Formula; Theory; Energy relative to the starting structure [eV]
Si: the Si(001) surface with 3 N and 2 H added, structure c21138; PBEsol; -2.85